{"compound": "Hf3ZrSe6Te2", "space_group": "Cm", "method": "DFT-r2SCAN", "remark": "doubtful: it includes the strain energy of another functional's geometry", "formation enthalpy [eV/atom]": -1.41}
{"compound": "orthorhombic Sc2ZrNiCu2Al2Ga", "space_group": "Amm2, No. 38", "method": "DFT-HSE06", "formation enthalpy [eV/atom]": -0.57}
{"compound": "trigonal MgYAl4", "space_group": "P-3m1, No. 164", "method": "DFT-HSE06", "remark": "doubtful: it includes the strain energy of another functional's geometry", "formation enthalpy [eV/atom]": -0.30}
{"compound": "rhombohedral Sc8Si4Te3Se", "space_group": "R-3m, No. 166", "method": "r2SCAN+SOC", "remark": "doubtful: it includes the strain energy of another functional's geometry", "formation enthalpy [eV/atom]": -1.14}
{"compound": "CaBiTe2Br", "space_group": "C2/m", "method": "r2SCAN+D3(BJ)", "remark": "doubtful: it includes the strain energy of another functional's geometry", "formation enthalpy [eV/atom]": -1.18}
{"compound": "cubic TiTcPtAl", "space_group": "F-43m, No. 216", "method": "DFT-HSE06", "formation enthalpy [eV/atom]": -1.10}
{"compound": "monoclinic Ba5SnS6", "space_group": "C2/m, No. 12", "method": "SOGGA", "formation enthalpy [eV/atom]": -1.80}
{"compound": "tetragonal Mg2STe", "space_group": "I-42d, No. 122", "method": "TPSS", "remark": "doubtful: it includes the strain energy of another functional's geometry", "formation enthalpy [eV/atom]": -1.19}
{"compound": "monoclinic NbMo4WCN5", "space_group": "Pm, No. 6", "method": "DFT-HSE06", "formation enthalpy [eV/atom]": -0.42}
{"compound": "La3Rh2Ga3", "space_group": "P-62m", "method": "vdW-DF3-opt1", "formation enthalpy [eV/atom]": -0.67}
{"compound": "Ir4P3N5", "space_group": "P1", "method": "DFT-PBEsol", "formation enthalpy [eV/atom]": -0.07}
{"compound": "cubic MgNi2Sb", "space_group": "Fm-3m, No. 225", "method": "DFT-PBEsol", "formation enthalpy [eV/atom]": -0.25}
{"compound": "Ba4Sr3Ca2", "space_group": "C2/m", "method": "DFT-HSE06", "remark": "doubtful: it includes the strain energy of another functional's geometry", "formation enthalpy [eV/atom]": 0.03}
{"compound": "Sr4Ca3Au2", "space_group": "C2/m", "method": "DFT-PBEsol", "formation enthalpy [eV/atom]": -0.37}
{"compound": "LiZrPtGa", "space_group": "F-43m", "method": "DFT-r2SCAN", "formation enthalpy [eV/atom]": -0.93}
{"compound": "InAl4AsSb3P", "space_group": "Cm", "method": "PET-OMat-S (machine-learned potential)", "formation enthalpy [eV/atom]": -0.24}
{"compound": "rhombohedral Ta5Nb2Co6", "space_group": "R-3m, No. 166", "method": "r2SCAN+rVV10", "remark": "doubtful: it includes the strain energy of another functional's geometry", "formation enthalpy [eV/atom]": -0.16}
{"compound": "orthorhombic V4WRu", "space_group": "Cmmm, No. 65", "method": "DFT-HSE06", "remark": "doubtful: it includes the strain energy of another functional's geometry", "formation enthalpy [eV/atom]": -0.31}
{"compound": "orthorhombic TiW2Al9", "space_group": "Fmmm, No. 69", "method": "DFT-PBEsol", "formation enthalpy [eV/atom]": -0.24}
{"compound": "AlB2-type TaB2", "space_group": "P6/mmm", "method": "DFT-r2SCAN", "formation enthalpy [eV/atom]": -0.66, "experiment": "formation enthalpy -52 kcal/mol (AlB2 type, 298 K)"}
{"compound": "rhombohedral CaGa2SnO6", "space_group": "R-3, No. 148", "method": "SevenNet-0 (machine-learned potential)", "formation enthalpy [eV/atom]": -2.08}
{"compound": "rhombohedral Cd3Zn2Se2Te3", "space_group": "R3m, No. 160", "method": "DFT-r2SCAN", "formation enthalpy [eV/atom]": -0.64}
{"compound": "hexagonal TiCu3Al2", "space_group": "P6_3/mmc, No. 194", "method": "PET-OMAD-S (machine-learned potential)", "formation enthalpy [eV/atom]": -0.28}
{"compound": "cubic KLi7O4", "space_group": "P-43m, No. 215", "method": "LAK", "remark": "doubtful: it includes the strain energy of another functional's geometry", "formation enthalpy [eV/atom]": -1.71}